DFT results

Hf2Zr2RuRh3 (P1) was studied in DFT (r2SCAN), where its mean density of states in a window of roughly ±0.4 eV centred on EF equals 0.441 states/eV per atom and its E − E(Amm2 order, 40% unlike pairs) equals 29.50 meV atom⁻¹. Within optB88-vdW, ordered In0.5Al0.5Te (R-3m) is found to have an elastic constant C33 of 43.48 GPa, an elastic constant C44 of 21.73 GPa, a Poisson's ratio (Hill) of 0.286, a longitudinal sound velocity vl (polycrystalline) of 3.353 km s⁻¹, a vt (polycrystal) of 1.835 km s⁻¹ and a Debye temperature from elastic constants of 195.7 K. K4HF3 (Pm-3m) was studied in GW (G0W0 from r2SCAN), where its computed band gap equals 7.55 eV. Within r2SCAN-L, TaRe2S2Se4 (P3m1) is found to have a computed band gap of 0.00 eV. TlPb2F5 (I4/mmm) (in the CsPb2F5 lattice) was studied in r2SCAN+rVV10, where its bulk modulus B equals 30 GPa. Within G0W0+BSE, γ-PbGe4O9 (uniaxially strained by +3.6% along [100]) is found to have an exciton binding energy (lowest direct state) of 0.817 eV. Li2HgBr4 (Ama2) was studied in DFT-PBEsol, where its total-energy difference E − E(ordered I-42m) equals 14.10 meV atom⁻¹. AlNb3 (Immm) (in the AlW3 lattice) was studied in DFT (r2SCAN), where its mean density of states in a window of roughly ±0.2 eV centred on EF equals 0.948 states/eV per atom and its average electron speed at the Fermi level equals 3.573 10⁵ m/s. Within MACE-MPA-0 (machine-learned potential), CrNb4 (I4/m) is found to have an elastic constant C44 of 4.84 GPa and a Poisson's ratio (Hill) of 0.442. Ga4Al4Se7S (P3m1) (+1.5% biaxial strain in the (0001) plane) was studied in rVV10, where its CBM effective mass equals 0.13 m_e. Within SevenNet-l3i5 (machine-learned potential), RuCoNiAl3 (P-3m1) (P-3m1 ordered phase, 0% dissimilar pairs) is found to have a total-energy difference E − E(ordered P3m1) of -22.65 meV atom⁻¹. Within DFT (LDA), In2AlSb3 (Imm2) is found to have a computed direct band gap of 0.303 eV. Within DFT-PBEsol, Mn4GeC2As (P-6m2) is found to have a net magnetic moment μ of 0.84 μ_B/atom. Within DFT (LDA), KTaO3 (Pm-3m) (remark: doubtful) is found to have a hole conductivity effective mass (directional harmonic mean) of 1.396 m_e. Nb9AsO25 (P4/n) (uniaxially strained by +3% along [110]) was studied in hybrid DFT (HSE06), where its lattice constant c equals 3.781 angstrom, its D_calc equals 4.563 g cm⁻³, its average nearest-neighbor distance equals 1.822 angstrom, its shortest Nb–neighbor distance in the first coordination shell equals 1.763 angstrom, its maximum first-shell Nb–neighbour separation r_max equals 2.419 angstrom and its strain averaged over the two transverse directions equals -0.681 %. ordered Ba1.5Sr0.5GeO4 (Amm2) (shear strain of +4.5% between the [100] and [010] directions) was studied in DFT (r2SCAN), where its computed direct band gap equals 3.233 eV.